{"formula": "Ir₂₄Ta₃₆N₄₀ in amorphous form", "case": "melt-quenched, atoms at rest", "xc": "r2SCAN + Kubo-Greenwood on PBEsol geometries", "remark": "this method missed its lab check on glasses; the true value may be far higher, owing to localization; its elements have begun to separate, so it may depend on the cell's size; a learned potential made the glass", "residual resistivity [μΩ cm]": 418}
{"formula": "Al", "sg": "Fm3̄m", "case": "Ni randomly substituted for Al, 12.0 per 100 lattice sites, atoms at rest, averaged over directions", "xc": "r2SCAN + Kubo-Greenwood on PBEsol geometries", "residual resistivity [μΩ cm]": 21.8, "residual resistivity per defect concentration [μΩ cm per % of sites]": 1.8}
{"formula": "Ru", "sg": "P6₃/mmc", "case": "S randomly substituted for Ru, 3.1 per 100 lattice sites, atoms at rest, averaged over directions", "xc": "r2SCAN + Kubo-Greenwood on PBEsol geometries", "residual resistivity [μΩ cm]": 27.3, "residual resistivity per defect concentration [μΩ cm per % of sites]": 8.7}
{"formula": "Mo₃Si", "sg": "Pm3̄n", "case": "F randomly substituted for Mo, 6.2 per 100 lattice sites, or 8% of the Mo sites, atoms at rest, averaged over directions", "xc": "LDA + Kubo-Greenwood on PBEsol geometries", "remark": "many defects may have changed form on relaxing", "residual resistivity [μΩ cm]": 104, "residual resistivity per defect concentration [μΩ cm per % of sites]": 17}
{"formula": "amorphous Ru50Ti50", "case": "melt-quenched, atoms at rest", "xc": "LDA + Kubo-Greenwood on PBEsol geometries", "remark": "the same calculation in r2SCAN missed its lab check on glasses; a learned potential made the glass", "residual resistivity [μΩ cm]": 155}
{"formula": "W", "sg": "Im-3m", "case": "randomly placed Mo atoms on W sites, 25.0 per 100 lattice sites, atoms at rest, averaged over directions", "xc": "r2SCAN + Kubo-Greenwood on PBEsol geometries", "remark": "the extrapolation to zero broadening is over 20% unsure; spin-orbit coupling, which is left out, would probably raise it", "residual resistivity [μΩ cm]": 1.2, "residual resistivity per defect concentration [μΩ cm per % of sites]": 0.048}
{"formula": "Ir", "sg": "Fm3̄m", "case": "Mg randomly substituted for Ir, 12.0 per 100 lattice sites, atoms at rest, averaged over directions", "xc": "r2SCAN + Kubo-Greenwood on PBEsol geometries", "remark": "spin-orbit coupling, which is left out, would probably raise it", "residual resistivity [μΩ cm]": 54.2, "residual resistivity per defect concentration [μΩ cm per % of sites]": 4.5}
{"formula": "NiSi", "sg": "Pnma", "case": "F randomly substituted for Si, 3.1 per 100 lattice sites, or 6% of the Si sites, atoms at rest, averaged over directions", "xc": "LDA + Kubo-Greenwood on PBEsol geometries", "remark": "a cell changed shape, which a film might not allow", "residual resistivity [μΩ cm]": 82.6, "residual resistivity per defect concentration [μΩ cm per % of sites]": 26}
{"formula": "Cu", "sg": "Fm3̄m", "case": "S randomly substituted for Cu, 2.9 per 100 lattice sites, atoms at rest, averaged over directions", "xc": "LDA + Kubo-Greenwood on PBEsol geometries", "residual resistivity [μΩ cm]": 21.9, "residual resistivity per defect concentration [μΩ cm per % of sites]": 7.6}
{"formula": "ZrSi2", "sg": "Cmcm", "case": "antisite disorder, long-range order parameter 0.49, where 1 is ordered and 0 random, atoms at rest, averaged over directions", "xc": "r2SCAN + Kubo-Greenwood on PBEsol geometries", "remark": "not checked against measurements; the lattice partly rebuilt itself on relaxing; a cell changed shape, which a film might not allow; not fully relaxed", "residual resistivity [μΩ cm]": 177}
{"formula": "amorphous Ti48Al12C40", "case": "melt-quenched, atoms at rest", "xc": "r2SCAN + Kubo-Greenwood on PBEsol geometries", "remark": "this method missed its lab check on glasses; some light atoms bonded to each other; a learned potential made the glass", "residual resistivity [μΩ cm]": 237}
{"formula": "NiAl", "sg": "Pm3̄m", "case": "Ag randomly substituted for Al, 2.8 per 100 lattice sites, or 6% of the Al sites, atoms at rest, averaged over directions", "xc": "r2SCAN + Kubo-Greenwood on PBEsol geometries", "residual resistivity [μΩ cm]": 5.6, "residual resistivity per defect concentration [μΩ cm per % of sites]": 2.0}
{"formula": "Al₃Sc", "sg": "Pm3̄m", "case": "Si randomly substituted for Al, 5.8 per 100 lattice sites, or 8% of the Al sites, atoms at rest, averaged over directions", "xc": "LDA + Kubo-Greenwood on PBEsol geometries", "residual resistivity [μΩ cm]": 12.0, "residual resistivity per defect concentration [μΩ cm per % of sites]": 2.1}
{"formula": "TiAl", "sg": "P4/mmm", "case": "oxygen atoms inserted at random interstitial positions, 5.9 per 100 lattice sites, atoms at rest, averaged over directions", "xc": "r2SCAN + Kubo-Greenwood on PBEsol geometries", "remark": "not checked against measurements", "residual resistivity [μΩ cm]": 65.7, "residual resistivity per defect concentration [μΩ cm per % of sites]": 11}
{"formula": "Rh", "sg": "Fm-3m", "case": "randomly placed Hf atoms on Rh sites, 2.9 per 100 lattice sites, atoms at rest, averaged over directions", "xc": "r2SCAN + Kubo-Greenwood on PBEsol geometries", "residual resistivity [μΩ cm]": 8.5, "residual resistivity per defect concentration [μΩ cm per % of sites]": 2.9}
{"formula": "Mo", "sg": "Im3̄m", "case": "F randomly substituted for Mo, 12.0 per 100 lattice sites, atoms at rest, averaged over directions", "xc": "PBEsol + Kubo-Greenwood", "remark": "the lattice partly rebuilt itself on relaxing", "residual resistivity [μΩ cm]": 85.9, "residual resistivity per defect concentration [μΩ cm per % of sites]": 7.2}
{"formula": "Ru₄₈Al₁₂O₄₀ in amorphous form", "case": "melt-quenched, atoms at rest", "xc": "LDA + Kubo-Greenwood on PBEsol geometries", "remark": "the same calculation in r2SCAN missed its lab check on glasses; the true value may be far higher, owing to localization; its elements have begun to separate, so it may depend on the cell's size; a learned potential made the glass", "residual resistivity [μΩ cm]": 289}
{"formula": "Ti₅₄Al₃₆O₁₀ in amorphous form", "case": "melt-quenched, atoms at rest", "xc": "r2SCAN + Kubo-Greenwood on PBEsol geometries", "remark": "this method missed its lab check on glasses; a learned potential made the glass", "residual resistivity [μΩ cm]": 214}
{"formula": "Ni₃Al", "sg": "Pm3̄m", "case": "random vacancies on the Ni sublattice, 12.0 per 100 lattice sites, or 16% of the Ni sites, begun with parallel moments, atoms at rest, averaged over directions, two spin channels in parallel", "xc": "LDA + Kubo-Greenwood on PBEsol geometries", "remark": "spin mixing could raise it; spin-orbit coupling, which is left out, would probably raise it; any ferromagnetism of this host is weak, and may not be real; a cell changed shape, which a film might not allow", "residual resistivity [μΩ cm]": 67.2, "residual resistivity per defect concentration [μΩ cm per % of sites]": 5.6}
{"formula": "V₃Si in amorphous form", "case": "melt-quenched, begun with parallel moments, atoms at rest, two spin channels in parallel", "xc": "PBEsol + Kubo-Greenwood", "remark": "this method missed its lab check on glasses; spin mixing could raise it; a learned potential made the glass", "residual resistivity [μΩ cm]": 156}
{"formula": "CuAl₂", "sg": "I4/mcm", "case": "Co randomly substituted for Cu, 11.9 per 100 lattice sites, or 36% of the Cu sites, atoms at rest, averaged over directions", "xc": "r2SCAN + Kubo-Greenwood on PBEsol geometries", "residual resistivity [μΩ cm]": 22.9, "residual resistivity per defect concentration [μΩ cm per % of sites]": 1.9}
{"formula": "ZrN", "sg": "Fm3̄m", "case": "W randomly substituted for Zr, 12.0 per 100 lattice sites, or 24% of the Zr sites, atoms at rest, averaged over directions", "xc": "r2SCAN + Kubo-Greenwood on PBEsol geometries", "residual resistivity [μΩ cm]": 118, "residual resistivity per defect concentration [μΩ cm per % of sites]": 9.8}
{"formula": "Ru₄₈Mo₁₂N₄₀ in amorphous form", "case": "melt-quenched, atoms at rest", "xc": "LDA + Kubo-Greenwood on PBEsol geometries", "remark": "the same calculation in r2SCAN missed its lab check on glasses; some light atoms bonded to each other; not fully relaxed; a learned potential made the glass", "residual resistivity [μΩ cm]": 182}
{"formula": "amorphous Ru36W24N40", "case": "melt-quenched, atoms at rest", "xc": "r2SCAN + Kubo-Greenwood on PBEsol geometries", "remark": "this method missed its lab check on glasses; a learned potential made the glass", "residual resistivity [μΩ cm]": 232}
{"formula": "Co2Si", "sg": "Pnma", "case": "randomly placed Co atoms on Si sites, 6.2 per 100 lattice sites, or 19% of the Si sites, begun with parallel moments, atoms at rest, averaged over directions, two spin channels in parallel", "xc": "LDA + Kubo-Greenwood on PBEsol geometries", "remark": "may be somewhat high, as the method gives the perfect crystal a resistivity too; spin mixing could raise it; unreliable and perhaps mostly an artifact, as the method gives even the perfect crystal a sizable resistivity; the host has few or slow carriers, so it may be off severalfold; functionals differ widely on it; any ferromagnetism of this host is weak, and may not be real", "residual resistivity [μΩ cm]": 111, "residual resistivity per defect concentration [μΩ cm per % of sites]": 18}
{"formula": "Co₆₅W₃₅ in amorphous form", "case": "melt-quenched, begun with parallel moments, atoms at rest, two spin channels in parallel", "xc": "r2SCAN + Kubo-Greenwood on PBEsol geometries", "remark": "the same calculation in PBEsol missed its lab check on glasses; spin mixing could raise it; not fully relaxed; this functional tends to overestimate metals' moments; a learned potential made the glass", "residual resistivity [μΩ cm]": 147}
{"formula": "Ti₃₆W₂₄N₄₀ in amorphous form", "case": "melt-quenched, atoms at rest", "xc": "r2SCAN + Kubo-Greenwood on PBEsol geometries", "remark": "this method missed its lab check on glasses; its elements have begun to separate, so it may depend on the cell's size; a learned potential made the glass", "residual resistivity [μΩ cm]": 232}
{"formula": "RhAl", "sg": "Pm3̄m", "case": "Cl randomly substituted for Rh, 11.8 per 100 lattice sites, or 24% of the Rh sites, atoms at rest, averaged over directions", "xc": "LDA + Kubo-Greenwood on PBEsol geometries", "remark": "the lattice partly rebuilt itself on relaxing; a cell changed shape, which a film might not allow; not fully relaxed", "residual resistivity [μΩ cm]": 266, "residual resistivity per defect concentration [μΩ cm per % of sites]": 23}
{"formula": "MoSi₂", "sg": "I4/mmm", "case": "Mo randomly substituted for Si, 5.8 per 100 lattice sites, or 9% of the Si sites, begun with parallel moments, atoms at rest, averaged over directions, two spin channels in parallel", "xc": "r2SCAN + Kubo-Greenwood on PBEsol geometries", "remark": "the true value may be far higher, owing to localization; the host has few or slow carriers, so it may be off severalfold; run without spin, though such a defect may be magnetic; this functional tends to overestimate metals' moments; relaxed without spin", "residual resistivity [μΩ cm]": 436, "residual resistivity per defect concentration [μΩ cm per % of sites]": 75}
{"formula": "Ta₇₂Si₁₈N₁₀ in amorphous form", "case": "melt-quenched, atoms at rest", "xc": "r2SCAN + Kubo-Greenwood on PBEsol geometries", "remark": "this method missed its lab check on glasses; quenched so fast that a real film may be bonded otherwise; a learned potential made the glass", "residual resistivity [μΩ cm]": 189}
{"formula": "Ru₂Al₃", "sg": "I4/mmm", "case": "Ru randomly substituted for Al, 6.0 per 100 lattice sites, or 10% of the Al sites, begun with parallel moments, atoms at rest, averaged over directions, two spin channels in parallel", "xc": "r2SCAN + Kubo-Greenwood on PBEsol geometries", "remark": "spin mixing could raise it; this functional tends to overestimate metals' moments", "residual resistivity [μΩ cm]": 198, "residual resistivity per defect concentration [μΩ cm per % of sites]": 33}
{"formula": "Ta", "sg": "Im3̄m", "case": "W randomly substituted for Ta, 12.0 per 100 lattice sites, atoms at rest, averaged over directions", "xc": "r2SCAN + Kubo-Greenwood on PBEsol geometries", "residual resistivity [μΩ cm]": 4.7, "residual resistivity per defect concentration [μΩ cm per % of sites]": 0.39}